formula	symmetry	system	functional	remark	result
Al(CH3)2Cl adsorbed on Al-terminated γ-TiAl(110) precovered with 3.7 CH3CH(CH3)O per nm²	-	1.37 nm² surface supercell	r2SCAN+rVV10//rev-vdW-DF2	the same calculation in rev-vdW-DF2 missed its lab check on clean surfaces; an adsorbed state may be short-lived; the search may have missed a lower arrangement of the layer; the slab's lower magnetic state isn't used; it binds differently on the clean surface	adsorption energy difference from the bare surface (positive if weaker) 0.98 eV
gas-phase protolysis Co(tmeda)Cl2 + CH3CH(CH3)OH → Co(CH3CH(CH3)O)(tmeda)Cl + HCl	-	tmeda: tetramethylethylenediamine	r2SCAN-D4//ωB97X-D3(BJ)	the same calculation in ωB97M-V missed its lab check on transition metals' reaction enthalpies	molar reaction enthalpy Δ_rH at T = 298 K 81.0 kJ/mol
monoclinic Ga2O3	-	Ti replacing Ga, charge 0, spin 1/2, on the Ga site with 6 O at a mean 2.00 Å, about Cs symmetry, nucleus: Ga with 6 O at 1.93 to 2.07 Å, 3.07 Å from the atom with the most spin, mean of 2 alike	PBEsol on HSE06 geometries	the sign means little, as η is near 1	⁶⁹Ga nuclear quadrupole coupling eQV_zz/h -5.93 MHz
initially bare TiN(100), then modified (added Cl: 8.4 per nm²)	-	recoil ejection of TiCl from the surface, kick along the outward normal to the group TiCl as a whole, which has 5 Ti-N bonds to the surface and whose Ti lies 2.21 Å below the highest atom, 0.71 nm² cell at 0 K, one trajectory after a recoil of 10.87 eV	r2SCAN molecular dynamics	-	net spin moment inside the atomic spheres of the TiCl at 89.16 fs 1.54 μB; net spin moment inside the atomic spheres of the TiCl at 105.13 fs 1.61 μB; net spin moment inside the atomic spheres of the TiCl at 121.13 fs 1.71 μB; net spin moment inside the atomic spheres of the TiCl at 140.78 fs 1.86 μB; net spin moment inside the atomic spheres of the TiCl at 166.04 fs 1.98 μB; net spin moment inside the atomic spheres of the TiCl at 194.11 fs 1.96 μB
amorphous Ga-Zn mixed oxide with a molar Ga-to-Zn ratio of 5:1	-	O atom (bonded to 2 Ga and 1 Zn; 3.60 Å from the defect) at interstitial H (charge +1; as a hydroxyl; nearest metals Ga at 2.4 Å, Ga at 2.5 Å, Ga at 2.9 Å, Ga at 3.0 Å and Ga at 3.0 Å)	r2SCAN meta-GGA	such values missed their lab check; a learned potential made the glass	NQCC C_Q for ¹⁷O 4.78 MHz; electric field gradient asymmetry parameter 0.53
reaction Pt(CH3)3(Cp)* → Pt(CH3)3* + (Cp)* on Si-terminated PtSi(011) (axes b < a < c) precovered with 15.8 Si per nm²	-	1.58 nm² surface supercell	harmonic transition-state theory on rev-vdW-DF2	this method missed its lab check on clean surfaces' barriers; the search may have missed a lower arrangement of the layer; DFT didn't follow the whole path; may be too fast, as any rise to the separated fragments isn't counted	log10 of the forward rate constant in s⁻¹ at 200 °C 7.8; log10 of the forward rate constant in s⁻¹ at 300 °C 8.5; log10 of the forward rate constant in s⁻¹ at 400 °C 9.0; log10 of the reactive sticking probability at 300 °C -4.3
the gas-phase protolysis MoI4 + H2O2 → Mo(OOH)I3 + HI	-	-	ωB97M-V//ωB97X-D3(BJ)	this method missed its lab check on activation energies	activation enthalpy ΔH‡ at 298 K for the triplet pathway from isolated reactants 22.6 kJ/mol
amorphous In-Ga-Zn-O (In:Ga:Zn = 3:1:1)	-	In atom (bonded to 6 O; 3.55 Å from the defect) at an O vacancy (charge +2; the missing O was bonded to 2 In and 1 Ga; nearest metals Ga at 1.8 Å, In at 2.0 Å, In at 2.5 Å, In at 3.4 Å and Zn at 3.5 Å)	r2SCAN meta-GGA	such values missed their lab check, which had only other elements; a learned potential made the glass; includes a lasting rearrangement of the glass	¹¹⁵In NQCC (C_Q) 74 MHz; electric field gradient asymmetry parameter 0.26
amorphous In-Zn mixed oxide with a molar In-to-Zn ratio of 1:2	-	O atom (bonded to 1 In and 3 Zn; 2.72 Å from the defect) at an O vacancy holding one H (charge +1; as H on metal; the missing O was bonded to 1 In and 3 Zn; nearest metals Zn at 1.7 Å, In at 1.9 Å, Zn at 2.2 Å, Zn at 2.7 Å and In at 3.3 Å)	LAK on r2SCAN geometries	such values missed their lab check; a learned potential made the glass	NQCC C_Q for ¹⁷O -3.44 MHz
diffusion of the pair of substitutional Ag and a vacancy on Si sites along the (112)[1-10] symmetric tilt grain boundary in C11b WSi2	-	-	RPBE	not checked against measurements	[11-1] migration barrier 3.04 eV
MoO2Br2(ads) → MoO2Br(ads) + Br(ads) on Mo(321) at an Al precoverage of 5.4 nm⁻²	-	1.11 nm² surface supercell	optB88-vdW//rev-vdW-DF2	the same calculation in rev-vdW-DF2 missed its lab check on clean surfaces' barriers; the clean surface's value is doubtful	transition-state energy relative to that on the clean surface, both referenced to the gas phase 1.13 eV
monoclinic (P21/c) ZrO2 with In on 6.25% of the cation sites and compensating vacancies on 1.56% of the O sites	-	clamped to the polar phase's (111) plane at +2% biaxial strain, in its own lowest orientation, one quasi-random Zr30In2O63 cell	DFT-LDA	not checked against measurements	total energy relative to the ferroelectric orthorhombic (Pca2_1) film -9.7 meV per formula unit
a bilayer of MoSiGeN4 (N-Si-N-Mo-N-Ge-N from the bottom) on MoSi2N4 in AbBcBbA CaAbAaC stacking	-	sites lettered from the bottom, anions in capitals, strained to a common lattice	HSE06-D3(BJ) on r2SCAN+rVV10 geometries	not checked against measurements; sensitive to the layer spacing, which this method didn't relax	E − E(AbBcBbA BcCaCcB) 0.06 meV per unit cell
InF3(01-12)	-	ligand transfer F* + BCl3 → Cl* + BFCl2, which hands Cl to a top In atom (originally bonded to 6 F; already with 2 Cl in place of as many F), 1.17 nm² cell	ωB97M-V//r2SCAN+rVV10	not checked against measurements; a state may be metastable	overall reaction energy for the lowest-energy surface structure found, separated reactants to separated products -0.57 eV
Ge (Fd-3m) with Zn on 1.56% of the Ge sites (6.8×10²⁰ cm⁻³)	-	periodic array of neutral dopants, at the undoped r2SCAN lattice, no spin-orbit coupling, conduction band edge taken at L	TASK on r2SCAN geometries	not checked against measurements	Fermi-surface band velocity as a fraction of the undoped band's, corrected for folding by the dopant superlattice 0.98; unfolded spectral weight at the Fermi wave vector k_F 74 %; proportion of the band's wavefunction weight on Zn sites at E = E_F 6.1 %; contribution of the replaced host atom to the band at the Fermi surface before doping 1.6 %
first intermediate in the aqueous cleavage of the Sc-N bond of ScCl2(H2O)-NHSc(OH)2(H2O) (a cluster model of ScN) by H2O2 (keeping its O-O bond)	-	3 further explicit waters, etchant at 1 mol/L, a path on which the metal first binds the new group; at this point: with the bond whole and a new group other than water on the metal	B3LYP-D4/C-PCM	-	length of the Sc–N bond to the leaving group 2.173 angstrom
RhSi	Pnma	Cl bound to the Rh vacancy, Cl coordinated by 4 Si and 1 Rh, vacancy formation energy included, Cl from HCl releasing H2, removed Rh referenced to elemental Rh	r2SCAN+rVV10 on rescaled r2SCAN geometries	not checked against measurements	solution energy without ZPE correction 5.01 eV; solution energy E_sol with r²SCAN ZPE 5.02 eV
the gas-phase silylation Cu(acac)2 + SiH2Cl2 → Cu(SiHCl2)(acac) + Hacac	-	Hacac: acetylacetone (enol), acac: acetylacetonate	transition-state theory with Eckart tunneling on PBE0-D3(BJ)//ωB97X-D3(BJ)	not checked against measurements	log10 of the bimolecular rate constant in cm³/(molecule·s) at 100 °C (high-pressure limit) -30.7; log10 of the bimolecular rate constant in cm³/(molecule·s) at 200 °C (high-pressure limit) -27.3; log10 of the bimolecular rate constant in cm³/(molecule·s) at 300 °C (high-pressure limit) -25.1; log10 of the bimolecular rate constant in cm³/(molecule·s) at 400 °C (high-pressure limit) -23.5
amorphous In-Ga mixed oxide with a molar In-to-Ga ratio of 2:1	-	Ga atom (bonded to 5 O at 1.85 to 2.06 Å), quenched structure 4, no defects	HSE06 on r2SCAN geometries	such values missed their lab check; a learned potential made the glass	NQCC C_Q for Ga-71 -9.8 MHz
amorphous In-Ga-Zn-O (In:Ga:Zn = 4:1:1)	-	O atom (neighbours Zn at 1.91 Å (which has 4 O), In at 2.07 Å (5 O), In at 2.15 Å (4 O); 3.46 Å from the defect) at an O vacancy (charge 0; the missing O was bonded to 3 In and 1 Zn; nearest metals In at 1.9 Å, In at 2.2 Å, Zn at 2.5 Å, In at 2.6 Å and Ga at 3.2 Å)	HSE06 on r2SCAN geometries	such values missed their lab check; a learned potential made the glass	NQCC C_Q for ¹⁷O 5.14 MHz; electric field gradient asymmetry parameter 0.38
hydroxylated α-Al2O3(0001) with a bridging OH density of 15.3 nm⁻²	-	band of the wag of CH2 bonded to two C (one mode per cell) at the reacting site after the step O-H* + Si(nPr)Cl3 → O-Si(nPr)Cl2* + HCl, 1.4 nm² supercell	r2SCAN+rVV10	not checked against measurements; the product may have lower forms	IR intensity per cell with the field normal to the surface 0.2 km/mol
bare rhodium (111) substrate	-	band of the rock of CH3 bonded to C (mixed with the twist of CH2 bonded to C and Zn; twist of CH2 bonded to C and Rh; the highest in wavenumber of 4 such; 2 modes per cell) at the reacting site after the step ZnEt2 → ZnEt* + Et*, 1.0 nm² supercell	GGA-PBEsol	such values missed their lab check in r2SCAN+rVV10; the product may have lower forms	harmonic freq. (intensity-weighted avg.) 1163 1/cm
first intermediate in the aqueous cleavage of the Si-N bond of Si(NH2)F2-N(SiH3)2 (a cluster model of silicon nitride) by F⁻ with NH4⁺	-	3 further explicit waters, etchant at 1 mol/L, its parts already together, associative path; at this point: adduct	B3LYP-D4/C-PCM	-	length of the Si–N bond to the leaving group 1.751 angstrom
gas-phase dissociative electron attachment e⁻ + Nb(O)H(OiPr)2 → Nb(O)H(OiPr)⁻ + OiPr	-	-	PBE0-D3(BJ)//ωB97X-D3(BJ)	not checked against measurements; a ground state's spin is unsure	0 K thermochemical threshold energy 3.67 eV
Sb_1 on Mg(0001)	-	-	r2SCAN+rVV10	-	d_TS(ad–Mg), shortest, lowest-barrier hop 2.79 angstrom; vertical distance above the clean surface's outermost atom at the saddle of the minimum-barrier hop 1.98 angstrom; magnitude of the adatom's Hirshfeld magnetic moment (spin only) at the easiest hop's transition state 0.00 μB
HfCp(NMe2)3 adsorbed on θ-TaN(0001), with a full layer of NH in the places of the next N	-	adsorbed as the whole molecule, 1.12 per square nanometre	vdW-DF2	not checked against measurements; an idealized termination	binding energy to the surface (negative if bound) -0.83 eV
zinc-blende Si0.5Ge0.5	F-43m	H–vacancy defect pair (H_i–Vac_Si), ordered-alloy cell, N↑ − N↓ equivalent to 1 μB with defect charge 0 and 2 μB with defect charge -1	HISS	the spin is unsure; the carrier changes its orbital on the way; from an extrapolated curve; such barriers missed their lab check, and real ones can be far lower	classical activation energy for electron capture at charge 0, from the CC diagram 0.69 eV; classical hole-capture energy barrier from the crossing of the configuration-coordinate curves, initial charge -1 0.32 eV
interstitial H in the subsurface of ferromagnetic Ni(111)	-	weakest-bound H at 14.7 atoms/nm² (7/cell), most stable subsurface site at depth ≤ 2.15 Å, others still adsorbed	RPBE on rescaled rev-vdW-DF2 geometries	the same calculation in rev-vdW-DF2 missed its lab check on pure metals	relative energy vs. surface H 0.47 eV
Si2N2O	Cmc21	Co replacing Si, charge -1, spin 2, about C1 symmetry, nucleus: Si with 1 O at 1.63 Å and 3 N at 1.68 to 1.73 Å, 3.01 Å from the atom with the most spin	HSE06 hybrid DFT	the isotropic part lacks core polarization	eigenvalue of A(²⁹Si) closest to zero 1.43 MHz; ²⁹Si hyperfine parameter A_2 (principal values ordered by magnitude) 2.33 MHz; ²⁹Si A-tensor eigenvalue of greatest magnitude 2.57 MHz
amorphous In-Ga-Zn-O (In:Ga:Zn = 1:3:6)	-	Ga atom (bonded to 4 O; 3.54 Å from the defect) at an O vacancy holding one H (charge -1; as H on metal; the missing O was bonded to 4 Zn; nearest metals Zn at 1.6 Å, Zn at 1.8 Å, Zn at 1.8 Å, Zn at 2.3 Å and Zn at 3.1 Å)	r2SCAN meta-GGA	not checked against measurements; a learned potential made the glass; metals trap two of the electrons, and in HSE06 such forms are almost never as stable as charge +1; without the cell's charged background, about 0.2 eV higher per unit of positive charge; with the core hole its sign may differ	initial-state Ga 1s binding energy relative to the average for gallium in the defect-free film 0.07 eV; initial-state chemical shift of the Ga 1s XPS binding energy from the same atom's defect-free value -0.05 eV
Ir(111)/wz-Al0.67Sc0.33N(0001)/Ir(111) heterostructure under short-circuit conditions	-	8 cation planes thick, ordered alloy with zigzag chains of the rarer cation, fcc Ir strained to fit the film, abrupt single-domain model, polarized from bottom to top, with one N vacancy in the outermost layer at the top interface, one per 55 Å², neutral cell, planes counted from the interface that the polarization points away from	r2SCAN+rVV10	not checked against measurements	out-of-plane polar shift between the cation and anion sublattices at cation layer 7 0.46 angstrom; out-of-plane polar shift between the cation and anion sublattices at cation layer 8 0.78 angstrom
a shorted capacitor of polar (Pca21) Hf0.5Zr0.5O2 (001) between Ta-ended TaN(111) electrodes	-	8 cation planes thick, ordered alloy, rock-salt TaN strained to fit the film, abrupt single-domain model, polarization counted from cubic fluorite, with 1/2 H added for each outermost cation at its top interface, polarized toward the top interface	r2SCAN+rVV10	not checked against measurements; an electrode reconstructed; an electrode reconstructed in the reference capacitor	Φ_n(top interface) − Φ_n(stoichiometric top interface) -0.90 eV